Computed values

crystal, symmetry, system, theory, remark, result
low-density amorphous InGaZnO₄ (5.53 g/cm³), -, "O atom (bonded to 2 In and 1 Ga; 2.58 Å from the defect) at interstitial H (charge -1; as a hydroxyl; nearest metals Ga at 2.3 Å, Zn at 2.6 Å, In at 2.8 Å, In at 2.8 Å and Zn at 2.9 Å)", DFT (r2SCAN), "not checked against measurements; a learned potential made the glass; it may ionize in a larger cell; metals trap two of the electrons, and in HSE06 such forms are almost never as stable as charge +1; includes a lasting rearrangement of the glass; without the cell's charged background, about 0.2 eV higher per unit of positive charge; with the core hole its sign may differ", O 1s XPS binding energy shift (initial-state approximation) referenced to the mean of all O sites in the defect-free film -0.65 eV; initial-state O 1s core-level binding energy shift relative to the same atom in the defect-free structure -0.27 eV
"OH-terminated α-cristobalite SiO₂(101), 4.9 single SiOH/nm²", -, "reaction O-VOCl2* + H2O → O-VOCl(OH)* + HCl (co-reactant's ligand exchange; following O-H* + VOCl3 → O-VOCl2* + HCl; the grafted V is bonded to one O of the surface), 1.63 nm² cell", r²SCAN+rVV10, -, "TS distance between the V and O atoms that become bonded 1.84 Å; TS distance between the H and O atoms that become bonded 1.06 Å; TS distance between the H and Cl atoms that become bonded 1.56 Å; TS bond length of the shorter of the two O–H bonds that are cleaved 1.20 Å; transition-state interatomic distance of the O–H bond broken in the reaction, larger of two values 1.41 Å; transition-state interatomic distance of the V–Cl bond broken in the reaction 2.94 Å"
monoclinic HfO₂, -, "Mg-for-Hf substitution, charge -1, spin 1/2, about C1 symmetry, nucleus: Hf with 7 O at 2.03 to 2.22 Å, 2.16 Å from the atom with the most spin", hybrid DFT (HSE06), this charge is never the stable one; the isotropic part lacks core polarization, isotropic component of the ¹⁷⁷Hf hyperfine tensor -19.4 MHz; b(¹⁷⁷Hf) in A∥ = a + 2b -0.87 MHz
β-Si₃N₄(0001) with 6.0 × 10¹⁴ cm⁻² OH and 6.0 × 10¹⁴ cm⁻² NH, -, "reaction O-H* + HfCpCl3 → O-Hf(C5H5)Cl2* + HCl (HfCpCl3 = trichloro(cyclopentadienyl)hafnium), 1.50 nm² cell", r²SCAN+rVV10, not checked against measurements; the slab has a lower form, reaction energy from the separated reactants to the separated products -0.23 eV
Ru, "P6₃/mmc, hexagonal", "substrate-free layer, 2.35 nm thick, parallel to the (101̄0) plane, 20 atomic layers, both faces Ru-terminated and cut 0.78 Å above the next layer", PBEsol on rescaled r²SCAN geometries, not checked against measurements, "energy per atom relative to the bulk crystal at 0 K 0.243 eV per atom; energy relative to bulk, normalised to the nominal surface area (T = 0 K) 3.42 J/m2"
silicon (100)-(2×1) with a single fluorine on each dimer atom, -, "etch step F2(g) → F (on a further Si and a further Si) + F (on a further Si), with the surface's Si-Si parted (the first reaction of F2 near the Si-Si back bond of (*Si)SiF3; once the site has reacted with 2 F2; Ge in place of one of the site's Si neighbours), 1.18 nm² cell", RPBE//r²SCAN+rVV10, "r2SCAN+rVV10 missed its lab check on barriers; a ligand bridges two atoms, which the equation doesn't show; another bond may react more easily; the saddle may be that of another motion", "transition-state energy relative to the final state, ETS − EFS 5.03 eV"
O₂ adsorbate on γ-phase TiAl(110) with Al termination, -, -, detailed balance with unit sticking on rev-vdW-DF2, "this method missed its lab check on binding energies; a stray imaginary mode, so a lower structure may lie near; some starts fell apart, so it may be short-lived", log10 k_des (s⁻¹) at 200 °C -5.2; log10 k_des (s⁻¹) at 300 °C -1.6; log10 k_des (s⁻¹) at 400 °C 0.9
nitrogen interstitial in the subsurface region of tetragonal MoSi₂(112) (Si-terminated), -, "1.2 N atoms/nm², most stable site up to 2.15 Å deep", rev-vdW-DF2, this method missed its lab check on pure metals, ΔE_abs for NH₃(g) → N(abs) + 3/2 H₂(g) (negative if exothermic) 1.70 eV; ΔE relative to on-surface N 1.80 eV